| compound | case | theory | remark | result |
|---|---|---|---|---|
| amorphous oxide of In and Zn in the atomic ratio 1:5 | O atom (bonded to 4 Zn; 3.89 Å from the defect) at interstitial H (charge -1; as H on metal; nearest metals Zn at 1.6 Å, Zn at 1.7 Å, Zn at 2.4 Å, Zn at 2.6 Å and Zn at 3.1 Å) | DFT-r2SCAN | not checked against measurements; a learned potential made the glass; usually not the lowest form at this charge; without the cell's charged background, about 0.2 eV higher per unit of positive charge; with the core hole its sign may differ | O 1s binding energy shift in the initial-state approximation, relative to the O mean in the pristine film -0.34 eV; initial-state ΔBE(O 1s) vs. the same atom without the defect -0.23 eV |
| gaseous MoO(acac)2 | name: bis(acetylacetonato)oxomolybdenum | ωB97M-V without VV10//ωB97X-D3(BJ) | - | μ_tot 3.41 D |